Computed values

MACE-MPA-0+D3(BJ) (machine-learned potential) run on Hf3ZrO8 (P-4m2), V_O (q = 0) (site 1 of 4), 48-site supercell, all Δμ = 0 relative to the elemental phases finished: formation energy = 4.5 eV
PET-OMat-S (machine-learned potential) run on zinc blende gallium phosphide, Ga_i (q = 0), Ga-rich environment, 32 atoms per supercell finished: formation energy = 3.3 eV
LDA run on ZrTi3O8 (Cmmm), V_Zr (q = 0), 48-site supercell, all Δμ = 0 relative to the elemental phases finished: formation energy = 16.4 eV
r2SCAN run on Ga2Al2SiO8 (C2/m), neutral Al vacancy, 26-atom cell, from the pure elements (remark: doubtful: it includes the strain energy of another functional's geometry) finished: formation energy = 13.3 eV
r2SCAN run on TeSe (C2), neutral Te vacancy (site 2 of 2), 36-atom cell, Se-rich (remark: doubtful: it includes the strain energy of another functional's geometry) finished: formation energy = 0.8 eV
r2SCAN run on Cd2SiGeAs4 (I-4), neutral As-on-Cd antisite (site 1 of 2), 32-atom cell, from the pure elements finished: formation energy = 2.2 eV
MACE-MPA-0 (machine-learned potential) run on beta-tin telluride, V_Sn (q = 0), Sn-rich environment, 32 atoms per supercell finished: formation energy = 0.6 eV
PBE run on GaAl2N3 (P3m1), V_Al (q = 0) (site 1 of 4), 48-site supercell, all Δμ = 0 relative to the elemental phases finished: formation energy = 8.7 eV
PBE run on ZnTlGaO4 (R3m), V_O (q = 0) (next to 1 Ga), 28-site supercell, all Δμ = 0 relative to the elemental phases finished: formation energy = 2.4 eV
PBE run on Fe2Co3 (I4/mmm), Fe_Co (q = 0) (14-fold site), Fe-rich environment, 25 atoms per supercell finished: formation energy = -0.1 eV
r2SCAN+D4 run on LiAlSi (P4/nmm), neutral Li-on-Al antisite, 24-atom cell, from the pure elements (remark: doubtful: it includes the strain energy of another functional's geometry) finished: formation energy = 0.0 eV
LDA run on Ti2CN (R-3m), V_Ti (q = 0), 28-site supercell, all Δμ = 0 relative to the elemental phases (remark: doubtful: it includes the strain energy of another functional's geometry) finished: formation energy = 6.6 eV
MACE-MPA-0 (machine-learned potential) run on HfZr3O8 (Pmm2), V_O (q = 0) (site 5 of 6), 24-site supercell, all Δμ = 0 relative to the elemental phases finished: formation energy = 5.7 eV
PBEsol run on Mg2ZnO3 (P-1), V_Mg (q = 0) (site 1 of 2), 24-site supercell, all Δμ = 0 relative to the elemental phases finished: formation energy = 7.9 eV
PBEsol run on zirconium ditelluride (P-3m1), V_Te (q = 0), Zr-rich environment, 27 atoms per supercell (remark: doubtful: it includes the strain energy of another functional's geometry) finished: formation energy = 1.5 eV
r2SCAN run on SrInSn (P63/mmc), neutral Sr vacancy (next to 6 Sn), 36-atom cell, from the pure elements finished: formation energy = 2.7 eV
r2SCAN run on LiSi2N3 (Cmc21), neutral H interstitial, 36-atom cell, from the pure elements finished: formation energy = 3.2 eV
MACE-MPA-0 (machine-learned potential) run on ZrTiSe2Te2, V_Se (q = 0) (next to 1 Ti and 2 Zr) in a sheet, 36-site supercell, all Δμ = 0 relative to the elemental phases finished: formation energy = 2.6 eV
PET-OMat-S (machine-learned potential) run on TaSi3C4 (P3m1), V_Si (q = 0) (site 2 of 3), 32-site supercell, all Δμ = 0 relative to the elemental phases finished: formation energy = 5.4 eV
PW91 run on In2GaAl3P6 (Cm), V_P (q = 0) (site 4 of 4), 36-site supercell, all Δμ = 0 relative to the elemental phases (remark: doubtful: it includes the strain energy of another functional's geometry) finished: formation energy = 2.8 eV
WC run on LiH2OBr (Cmcm), neutral Li vacancy (2-fold site), 40-atom cell, from the pure elements (remark: doubtful: it includes the strain energy of another functional's geometry) finished: formation energy = 4.8 eV
PBEsol run on Hg2ZnSeTe2 (Imm2), Te_i (q = 0), 30-site supercell, all Δμ = 0 relative to the elemental phases finished: formation energy = 1.1 eV
PBE run on CoNi2B3 (Amm2), V_B (q = 0) (site 3 of 4), 36-site supercell, all Δμ = 0 relative to the elemental phases finished: formation energy = 0.3 eV
SevenNet-l3i5 (machine-learned potential) run on rutile-type osmium dioxide, V_Os (q = 0), O-rich environment, 24 atoms per supercell finished: formation energy = -1.9 eV